DFT results

Within r2SCAN, Cr₂CoRh (Pmmm, orthorhombic) is found to have an interband ε2 (0.5 eV) of 111, an interband ε2 (0.75 eV) of 67, an interband ε2 (1 eV) of 46, an interband ε2 (1.25 eV) of 40, an interband ε2 (1.5 eV) of 29 and an interband ε2 (2 eV) of 23. Ba₃Hf₂Se₇ (I4/mmm, tetragonal) was studied in HSE06, where its computed band gap equals 0.98 eV. C₁₅H₁₉N (P1̄, triclinic) was studied in r2SCAN+rVV10, where its mean Bader charge (C) equals 0.05 e, its mean Bader charge (H) equals 0.02 e and its mean Bader charge (N) equals -1.06 e. Sr₂PdBi₂ (C2/m, monoclinic) was studied in r2SCAN+rVV10, where its field gradient Vzz (Pd) equals 3.83 ×10²¹ V/m², its field gradient's asymmetry (Pd) equals 0.62, its quadrupole coupling size (Pd) equals 61.1 MHz and its highest NQR line (Pd) equals 17.2 MHz. Within r2SCAN+rVV10, Cs₃AgMg₂Br₉ (P3̄m1, trigonal) is found to have a volume of 31.0 Å³ per atom. RbNaSnF₆ (P3̄1c, trigonal) was studied in r2SCAN with spin–orbit coupling, where its valence spin splitting equals 0.00 meV, its valence spin splitting coefficient α equals 0.00 eV Å, its conduction spin splitting equals 0.00 meV and its conduction spin splitting coefficient α equals 0.00 eV Å. Within HSE06, LaUTiO₆ (P3̄1c, trigonal) is found to have a computed least direct gap of 3.34 eV. Within r2SCAN+U+rVV10, CsTl₂CuBr₅ (I422, tetragonal) is found to have an energy above hull of 22 meV/atom, a density of 5.79 g/cm³ and a formation energy with spin-orbit coupling of -0.997 eV/atom.